formula	symmetry	case	theory	remark	result
GaPt$_{2}$CaSr	Imm2	-	GGA-PBEsol	-	lowest zone-center optical phonon frequency (negative if imaginary) 83.32 cm-1
In2AlGaPAs3	Cm	-	r²SCAN	-	lowest zone-center optical phonon frequency (negative if imaginary) 71.98 cm-1
ordered Mo$_{0.5}$W$_{1.5}$Ta	Cmm2	-	EAM (force field)	without LO-TO splitting	highest optical phonon frequency at Γ 239 cm-1
ordered Ga$_{0.5}$Al$_{0.5}$P$_{0.25}$As$_{0.75}$	Amm2	at the lattice parameters of Ga$_{2}$Al$_{2}$PSb$_{3}$	r²SCAN	-	mean distance to the closest neighbouring atom 2.568 Å; average As-site bond length (4 nearest neighbors) 2.605 Å
ordered ZnGe$_{0.5}$Si$_{0.5}$N$_{2}$	I$\bar{4}$	-2% (001) biaxial strain	PET-MAD-S 1.6 (machine-learned potential)	-	atomic volume 10.6 Å³ per atom
Cu$_{2}$LaSi$_{3}$	P6/mmm	-	GGA-PBEsol	-	incompressibility 117 GPa
ordered Mg$_{0.2}$Hg$_{0.2}$Zn$_{0.6}$S	R3m	-	LDA	-	atomic volume 20.5 Å³ per atom
CuPdBa$_{2}$Sb$_{2}$	P$\bar{6}$m2	-	GGA-PBEsol	-	calculated density 6.655 g cm⁻³; mean distance to the closest neighbouring atom 2.927 Å; a 4.538 Å; cell length c 9.628 Å; average Pd-site bond length (3 nearest neighbors) 2.620 Å